With r²SCAN on r²SCAN+rVV10 geometries, we obtain for a C atom (bonded to 3 H and C; one of 8 alike) of intact adsorbed Ta(NtBu)(NEt2)3 on adsorbate-free Mo(110) (adsorption density 0.65 nm⁻²) a Bader atomic charge q(C) in the electronic ground state of 0.06 e and a spread of the C 1s initial-state shifts across like atoms (highest minus lowest) of 0.60 eV.

Calculations on a C atom (in a molecule with no bond to the surface; bonded to H, 2 C and Ru; one of 8 alike) of intact adsorbed Ru(EtCp)2 on hydroxylated (0001) surface of α-Al2O3 with a bridging OH density of 15.3 nm⁻² (adsorption density 0.73 nm⁻²) with r²SCAN on r²SCAN+rVV10 geometries yield a Bader atomic charge q(C) in the electronic ground state of -0.14 e, a Bader charge on core-ionised C, counting the hole's positive charge of -1.22 e, a Bader electrons gained by the adsorbate upon core-hole creation (overestimates the charge transfer) of 0.06 and a spread of the C 1s initial-state shifts across like atoms (highest minus lowest) of 0.30 eV.

With r²SCAN on r²SCAN+rVV10 geometries, we obtain for a C atom (bonded to H and 2 O) of intact adsorbed HCOOH on hydroxylated (-111) surface of monoclinic HfO2 (2.3 terminal OH/nm², 2.3 bridging OH/nm², 2.3 H2O/nm²) (adsorption density 0.76 nm⁻²) (remark: at best metastable, as a reacted form is lower; less sure, as electrons probably drifted into a level that the hole pulls down) a Bader charge on core-ionised C, counting the hole's positive charge of 0.52 e and a Bader electrons gained by the adsorbate upon core-hole creation (overestimates the charge transfer) of 0.36.

Calculations on a C atom (bonded to H and 2 C; one of 3 alike) of intact adsorbed HfCp(NMe2)3 on hydroxylated monoclinic ZrO2(-111), with 4.5 bridging OH per nm² (coverage 0.75 per nm²) with r²SCAN on r²SCAN+rVV10 geometries (remark: partly dissociated, with a bond stretched by over 18%; at best metastable, as a reacted form is lower; a bond of the surface opens) yield a Bader atomic charge q(C) in the electronic ground state of -0.15 e, a Bader charge on core-ionised C, counting the hole's positive charge of -1.26 e, a Bader electrons gained by the adsorbate upon core-hole creation (overestimates the charge transfer) of 0.14 and a spread of the C 1s initial-state shifts across like atoms (highest minus lowest) of 0.12 eV.

With r²SCAN on r²SCAN+rVV10 geometries, we obtain for a C atom (bonded to 3 H and C; one of 8 alike) of intact adsorbed Hf(OiPr)4 on adsorbate-free Ru(0001) (adsorption density 0.63 nm⁻²) a Bader atomic charge q(C) in the electronic ground state of -0.02 e, a Bader charge on core-ionised C, counting the hole's positive charge of -1.11 e, a Bader electrons gained by the adsorbate upon core-hole creation (overestimates the charge transfer) of 0.45 and a spread of the C 1s initial-state shifts across like atoms (highest minus lowest) of 0.74 eV.

With r²SCAN on r²SCAN+rVV10 geometries, we obtain for a C atom (in C2H6N; bonded to 3 H and N; C-N 1.42 Å) of reacted HfCp(NMe2)3 (split into C9H17HfN2 (on Al and N) and C2H6N (on Al)) on bare AlN(10-10) (coverage 0.59 per nm²) (remark: other products may be lower) a Bader atomic charge q(C) in the electronic ground state of 0.37 e, a Bader charge on core-ionised C, counting the hole's positive charge of -0.77 e and a Bader electrons gained by the adsorbate upon core-hole creation (overestimates the charge transfer) of 0.20.

With r²SCAN on r²SCAN+rVV10 geometries, we obtain for a C atom (bonded to 2 H and C, and to 3 Cu of the surface) of intact adsorbed C2H5 on adsorbate-free Cu(111) (adsorption density 1.14 nm⁻²) a Bader atomic charge q(C) in the electronic ground state of -0.35 e, a Bader charge on core-ionised C, counting the hole's positive charge of -1.13 e and a Bader electrons gained by the adsorbate upon core-hole creation (overestimates the charge transfer) of 0.64.

Calculations on a C atom (in C2H5Zn; bonded to 3 H and C) of the adsorbed product of the step O-H* + ZnEt2 → O-ZnEt* + C2H6 on OH/H-terminated Si0.5Ge0.5(100) (OH on Si and H on Ge of each dimer, alternating sides along the row) (adsorption density 0.82 nm⁻²) with r²SCAN on r²SCAN+rVV10 geometries (remark: one random arrangement of the alloy; the product may have lower forms) yield a Bader atomic charge q(C) in the electronic ground state of 0.07 e, a Bader charge on core-ionised C, counting the hole's positive charge of -1.09 e and a Bader electrons gained by the adsorbate upon core-hole creation (overestimates the charge transfer) of 0.13.

With r²SCAN on r²SCAN+rVV10 geometries, we obtain for a C atom (in C10H29N5Ta; bonded to 2 H and N, and to Si of the surface) of reacted Ta(NMe2)5 (split into C8H23N4Ta (on N and Si), H (on N) and C2H6N (on Si)) on bare β-Si3N4(0001) (coverage 0.67 per nm²) (remark: the surface is metastable, as it has a lower form; other products may be lower) a Bader atomic charge q(C) in the electronic ground state of -0.33 e, a Bader charge on core-ionised C, counting the hole's positive charge of -1.00 e and a Bader electrons gained by the adsorbate upon core-hole creation (overestimates the charge transfer) of 0.23.